Benchmark for vacancy-ordered double perovskite Cs2ZrBr6

### Lattice constant a
| source | value | notes |
|---|---|---|
| r2SCAN+rVV10 | 10.78 Å | calculated |
| HSE06 | 11.15 Å | calculated |
| r2SCAN | 10.99 Å | calculated |
| measured | 10.91 Å | K2PtCl6 type |

### Formation energy
| source | value | notes |
|---|---|---|
| r2SCAN+D3(BJ) | -2.119 eV/atom | calculated |
| r2SCAN | -2.05 eV/atom | calculated |
| r2SCAN+rVV10 | -1.925 eV/atom | calculated |
| LDA | -2.011 eV/atom | calculated |
| rev-vdW-DF2 | -1.731 eV/atom | calculated |
| PET-OMat-S (machine-learned potential) | -1.838 eV/atom | calculated |
| PBEsol | -1.834 eV/atom | calculated |
| HSE06 | -1.901 eV/atom | calculated |
| TM | -1.932 eV/atom | calculated |
| rVV10 | -1.985 eV/atom | calculated |
| PET-OMat-S+D3(BJ) (machine-learned potential) | -1.969 eV/atom | calculated |
| measured | -1665 kJ/mol, or -1.917 eV/atom | formation enthalpy, 298 K |